{"compound": "N₆S₂TeZr₆", "space_group": "P3̄1m", "method": "DFT (LDA)", "remark": "doubtful: it includes the strain energy of another functional's geometry", "formation energy referenced to the P3̄m1 phases of Zr₂N₂Te and Zr₂N₂S [meV/atom]": 44.66}
{"compound": "Co₂Mn₃Ni₄Pt₃", "space_group": "P4mm", "method": "PET-OMat-S (machine-learned potential)", "Voigt–Reuss–Hill shear modulus [GPa]": 87.56, "Hill-averaged Young's modulus [GPa]": 217.9, "c11 [GPa]": 235.2, "c12 [GPa]": 117.9, "c13 [GPa]": 103.9, "c33 [GPa]": 175.6}
{"compound": "Hf2PdNiSi4", "space_group": "Pm", "system": "neutral Pd-on-Si antisite (site 3 of 4), 32-atom cell", "method": "HISS", "DOS near EF (about ±0.4 eV) [states/eV per atom]": 0.344}
{"compound": "Al₅CoCu", "space_group": "R3m", "system": "(112̄0)-oriented surface, 4.2-Å-thick slab", "method": "PBEsol+DMFT", "calculated band gap [eV]": 0.00}